{"formula": "Si3GeO8", "sg": "Pmm2", "xc": "r²SCAN", "remark": "doubtful: it includes the strain energy of another functional's geometry", "E_f [eV per atom]": -2.58}
{"formula": "BaPbTiSnO6", "sg": "Aem2", "xc": "SevenNet-l3i5 (machine-learned potential)", "E_f [eV per atom]": -2.22}
{"formula": "Hg2SSe", "sg": "P63mc", "xc": "GGA-PBE", "E_f [eV per atom]": -0.15}
{"formula": "GeZnSeTe", "sg": "P-6m2", "xc": "SCAN", "remark": "doubtful: it includes the strain energy of another functional's geometry", "E_f [eV per atom]": -0.04}
{"formula": "ScCoP", "sg": "Pnma", "xc": "GGA-PBE", "E_f [eV per atom]": -1.15}
{"formula": "V3CdN", "sg": "Pm-3m", "xc": "r²SCAN", "remark": "doubtful", "E_f [eV per atom]": -0.46}
{"formula": "Li3Ag3PAs", "sg": "P3m1", "xc": "r²SCAN", "remark": "doubtful: it includes the strain energy of another functional's geometry", "E_f [eV per atom]": -0.38}
{"formula": "strontium monoxide", "sg": "P6_3/mmc", "case": "P63/mmc symmetry prior to optimization", "xc": "TPSS", "E_f [eV per atom]": -2.72, "experimental value": "SrO (rock salt, Fm-3m): formation enthalpy -141 kcal/mol"}
{"formula": "Ba3Ca", "sg": "Pm-3m", "xc": "GGA-PBEsol", "E_f [eV per atom]": 0.11}
{"formula": "Zr3Ta3Sb4", "sg": "Amm2", "xc": "vdW-DF-cx", "remark": "doubtful: it includes the strain energy of another functional's geometry", "E_f [eV per atom]": -0.14}
{"formula": "BiSbSeTe2", "case": "two-dimensional (2D) nanosheet", "xc": "WC", "remark": "doubtful: it includes the strain energy of another functional's geometry", "E_f [eV per atom]": -0.19}
{"formula": "LiRuSc2", "sg": "Fm-3m", "xc": "GGA-PBEsol", "E_f [eV per atom]": -0.33}
{"formula": "Mn2OS", "sg": "R-3m", "xc": "GGA-PBE", "E_f [eV per atom]": -0.87}
{"formula": "In3Al3P4As2", "sg": "Cm", "xc": "PBEsol+D3", "remark": "doubtful: it includes the strain energy of another functional's geometry", "E_f [eV per atom]": -0.35}
{"formula": "TaNbP2", "sg": "P3m1", "xc": "PET-MAD-S 1.6 (machine-learned potential)", "E_f [eV per atom]": -0.19}
{"formula": "Ir2GeSi", "sg": "P2_1/m", "xc": "GGA-PBE", "remark": "doubtful: it includes the strain energy of another functional's geometry", "E_f [eV per atom]": -0.49}